Computed values

Within PBEsol on HSE06 geometries, Pt_Si-As_Si in c-Si (charge 0, spin 1/2, about Cs symmetry, nucleus: Si with 3 Si at 2.34 to 2.36 Å and 1 As at 2.38 Å, 3.88 Å from the atom with the most spin, mean of 2 alike) (remark: the isotropic part lacks core polarization) is found to have an isotropic ²⁹Si hyperfine parameter A_iso of -10.4 MHz and a ²⁹Si anisotropic hyperfine parameter b (with A∥ = a + 2b) of -1.56 MHz.